[rev-vdW-DF2] neighbouring pair of S vacancies, one in the top and one in the bottom S sublayer, in free-standing monolayer 1T-ZrS2 (remark: depends on the cell's size; the same atoms are lower as another defect; not checked against measurements): binding energy Eb for neutral pair from neutral constituents (energy released on pairing) = -0.66 eV
[DFT (PBEsol)] RhSi (P213), Si on Rh's site paired with one Rh vacancy (remark: not checked against measurements): binding energy Eb for Rh vacancy and Si on Rh's site (energy released on pairing) = -0.05 eV
[rev-vdW-DF2] substitutional Fe–Se vacancy complex, with Fe at the W site, in freestanding monolayer 2H-WSe2 (remark: its spin or shape changed in this method; not checked against measurements): binding energy Eb for neutral pair from neutral constituents (energy released on pairing) = 1.08 eV
[rev-vdW-DF2] substitutional Y–S vacancy complex, with Y at the Mo site, in freestanding monolayer 2H-MoS2 (remark: not checked against measurements): binding energy Eb for neutral pair from neutral constituents (energy released on pairing) = 0.69 eV